Compound & Symmetry & Method & Magnetic moment per atom [μB per atom] \\
\hline
Sc$_3$As$_2$Te & #139 & r2SCAN & 0.0 \\